When an O atom (neighbours Ga at 1.89 Å (which has 6 O), In at 2.11 Å (5 O), In at 2.26 Å (4 O); 2.88 Å from the defect) at an O vacancy (charge 0; the missing O was bonded to 2 In and 1 Ga; nearest metals Ga at 1.7 Å, In at 1.9 Å, In at 2.7 Å, In at 3.5 Å and In at 3.6 Å) in glassy InGaZnO4 is calculated with r2SCAN ΔSCF (remark: not checked against measurements; a learned potential made the glass), the oxygen 1s core-level binding energy minus its mean value in the film without defects is -1.21 eV.

We ran transition-state theory on rev-vdW-DF2//r2SCAN+rVV10 on the reaction O-SiH3* + H2O2 → O-SiH2(OOH)* + H2 (co-reactant's ligand exchange; following O-H* + SiH3(NiPr2) → O-SiH3* + HNiPr2; the grafted Si is bonded to one O of the surface) on OH-terminated α-cristobalite SiO2(101), 4.9 single SiOH/nm² (1.63 nm² cell) (remark: r2SCAN+rVV10 missed its lab check on barriers; a lower path may exist) and found that its log10(k/s⁻¹) from the adsorbed state at 300 °C is 1.5 and its log10(k/s⁻¹) from the adsorbed state at 400 °C is 2.9.